PbZn₂O₄ (#227)
functional: HSEsol+SOC
calculated band gap: 1.13 eV